Calculated properties

Compound & Space group & Case & Theory & Remark & Electron trapping cross-section at 300 K, direct multiphonon mechanism, trap charge 0 before capture [cm²] \\
\hline
4H-SiC & P63mc & Rh on Si's site, on the hexagonal site of Si, net spin 1 μB at charge 0 and 2 μB at charge -1 & HISS + one-dimensional multiphonon theory with HSE06 coupling & from an extrapolated curve; other routes probably dominate; such values missed their lab check badly, and real capture can be far faster & 7.8e-19 \\